1. tetragonal strontium titanate (I4/mcm, No. 140), oxygen vacancy neighboring the titanium vacancy (V_O–V_Ti), charge -1, spin 1/2, on the O site with 4 Sr and 2 Ti at a mean 2.49 Å, about C1 symmetry, nucleus: Sr with 12 O at 2.64 to 3.02 Å, 3.02 Å from the atom with the most spin: HSE06 (remark: this charge is never the stable one; some of the distortion may be the host's own) quadrupole coupling eQVzz/h of ⁸⁷Sr 26.6 MHz, field-gradient asymmetry η 0.36, net spin on the atom (in its Voronoi cell) 0.000 electrons